With GGA-PBEsol, we obtain for Ti<sub>i</sub> in zinc-blende boron monophosphide (q = +1, spin state 2S = 3) a shortest Ti–B distance around Ti (×4) of 2.07 angstrom, a stretching force constant between titanium and each of its 4 nearest boron atoms of 10.2 eV/Å², a shortest Ti–P distance around Ti (×6) of 2.39 angstrom and a stretching force constant between titanium and each of its 6 nearest phosphorus atoms of 8.7 eV/Å².